Simulation summary

Compound, Symmetry, Case, Theory, Remark, Result
pristine Ru(0001), -, "N atom (bonded to 3 H, and to Ru of the surface) of intact adsorbed NH3, coverage 0.99 per nm²", r2SCAN ΔSCF on r2SCAN+rVV10 geometries, not checked against measurements, "N 1s CLS relative to N coordinated to 3 H in an isolated NH3 molecule, with the pre-adsorption surface work function added -0.54 eV; initial-state N 1s CLS vs N bonded to 3 H in NH3(g), after adding Φ of the adsorbate-free surface 3.04 eV; screening contribution to the N 1s binding energy shift with respect to N bound to 3 H in gaseous NH3, with the work function of the adsorbate-free surface added -3.58 eV"
hydroxylated monoclinic HfO2(001) surface (7.6 bridging OH/nm²), -, "N atom (in C6H18N3Sn; bonded to 2 C and Sn; one of 2 alike) of the adsorbed product of the step O-H* + Sn(NMe2)4 → O-Sn(NMe2)3* + HNMe2, coverage 0.95 per nm²", PBEsol ΔSCF on r2SCAN+rVV10 geometries, not checked against measurements; the product may have lower forms, XPS chemical shift of N 1s relative to nitrogen bonded to 2 C and Sn in gaseous tetrakis(dimethylamino)tin -1.00 eV
amorphous Al2O3 bearing 7.2 OH groups per square nanometer, -, "N atom (in C8H25MoN4; bonded to H, 2 C and Mo; donating an H bond to O) of reacted Mo(NMe2)4 (turned into C8H25MoN4 (with H from the slab, on O)), coverage 0.90 per nm²", PBEsol ΔSCF on r2SCAN+rVV10 geometries, "not checked against measurements; one small patch, and a learned potential made the glass; the surface is metastable, as it has a lower form; other products may be lower", core-level N 1s binding-energy shift (relative to N bonded to 2 C and Mo in gaseous Mo(NMe2)4) 1.67 eV
low-cristobalite SiO2 (101) facet terminated by single silanols at 4.9/nm², -, "N atom (in C12H29HfN3; bonded to 2 C and Hf; N-C 1.38 to 1.46 Å, N-Hf 2.10 Å) of the adsorbed product of the step O-Hf(NEt2)3* + H → O-Hf(NEt2)2(NEtCHMe)* + H2 (earlier: Hf(NEt2)4 binds at O-H and loses NEt2 as HNEt2), coverage 0.61 per nm²", HSE06 ΔSCF on r2SCAN+rVV10 geometries, not checked against measurements; the product may have lower forms, core-level N 1s binding-energy shift (relative to N bonded to 2 C and Hf in gaseous Hf(NEt2)4) 0.82 eV
Si2N2O, "Cmc21, No. 36", "P–H defect pair (P_Si–H_i), charge 0, atom: N with 1 P at 1.69 Å and 2 Si at 1.73 to 1.76 Å, 1.7 Å from the defect", HSE06 ΔSCF on r2SCAN geometries, such values missed their lab check, "EB(N 1s) − EB(N 1s, perfect crystal) 0.28 eV"
amorphous HfO2 between TiN(001) electrodes with 5.2 more O per nm², -, N atom (bonded to 5 Ti at 2.05 to 2.18 Å; 3.4 Å from the defect's centre; in the electrode's outer plane) at Mg on Hf's site (3.1 Å into the amorphous HfO2 from the electrode's outer plane) in a stack, PBEsol ΔSCF on r2SCAN geometries, "atoms' shifts narrowly missed their lab check; one small model of the interface; the stack has a lower, rebuilt form", "N 1s binding energy shift with respect to the same atom without the defect -0.24 eV; N 1s ΔBE, initial-state part (with defect minus without, same atom) -0.29 eV; final-state contribution to the N 1s core-level shift relative to the same atom without the defect 0.05 eV"
wurtzite GaN, -, "Ga self-interstitial (Ga_i), charge +1, atom: N with 5 Ga at 2.01 to 2.10 Å, 2.1 Å from the defect", HSE06 ΔSCF on r2SCAN geometries, such values missed their lab check, "EB(N 1s) − EB(N 1s, perfect crystal) 0.83 eV"
pristine Mo(110), -, "N atom (bonded to H and 2 C, and to Mo of the surface) of intact adsorbed HNMe2, coverage 0.89 per nm²", r2SCAN ΔSCF on r2SCAN+rVV10 geometries, not checked against measurements, "core-level N 1s binding-energy shift (relative to N bonded to H and 2 C in gaseous HNMe2, after adding the adsorbate-free surface's work function) -0.15 eV; initial-state part of the N 1s shift (relative to N bonded to H and 2 C in gaseous HNMe2, after adding the adsorbate-free surface's work function) 2.82 eV; final-state (screening) part of the N 1s shift (relative to N bonded to H and 2 C in gaseous HNMe2, after adding the adsorbate-free surface's work function) -2.97 eV"
Si(100)-(2×1):H with H–Si–Si–H dimers, -, "N atom (in C4H12NSi; bonded to 2 C and Si) of the adsorbed product of the step Si-H* + SiH2(NEt2)2 → Si-SiH2(NEt2)* + HNEt2, coverage 0.85 per nm²", r2SCAN ΔSCF on r2SCAN+rVV10 geometries, not checked against measurements; the product may have lower forms, core-level N 1s binding-energy shift (relative to N bonded to 2 C and Si in gaseous SiH2(NEt2)2) -0.72 eV; initial-state part of the N 1s shift (relative to N bonded to 2 C and Si in gaseous SiH2(NEt2)2) 0.67 eV; final-state (screening) part of the N 1s shift (relative to N bonded to 2 C and Si in gaseous SiH2(NEt2)2) -1.39 eV
β-Si3N4(0001) with 6.0 NH2 and 6.0 NH per nm², -, "N atom (in Cl3H3MoN2; bonded to 2 H and N; accepting an H bond from N, donating an H bond to Cl) of the adsorbed product of the step N-MoCl4* + N2H4 → N-MoCl3(NHNH2)* + HCl (earlier: MoCl5 binds at N-H and loses Cl as HCl), coverage 0.67 per nm²", PBEsol ΔSCF on r2SCAN+rVV10 geometries, not checked against measurements; the product may have lower forms, N 1s core-electron binding energy shift (ΔCEBE) relative to N bound to 2 H and N in an isolated N2H4 molecule -2.68 eV
wurtzite AlN, P63mc, "B on Al's site next to interstitial H, charge +1, atom: N with 1 B at 1.53 Å and 3 Al at 1.95 to 1.99 Å, 1.5 Å from the defect", PBEsol ΔSCF on r2SCAN geometries, such values missed their lab check, "EB(N 1s) − EB(N 1s, perfect crystal) 1.33 eV"
RuAl(110) (clean surface), -, "N atom (bonded to 2 C and Zr, and to Ru of the surface; one of 2 alike) of intact adsorbed ZrCp(NMe2)3, coverage 1.00 per nm²", r2SCAN ΔSCF on r2SCAN+rVV10 geometries, not checked against measurements, "N 1s core-level shift with respect to N bound to 2 C and Zr in gaseous ZrCp(NMe2)3 after adding the adsorbate-free surface's work function 0.53 eV; initial-state part of the N 1s shift (relative to N bonded to 2 C and Zr in gaseous ZrCp(NMe2)3, after adding the adsorbate-free surface's work function) 2.67 eV; final-state (screening) part of the N 1s shift (relative to N bonded to 2 C and Zr in gaseous ZrCp(NMe2)3, after adding the adsorbate-free surface's work function) -2.14 eV"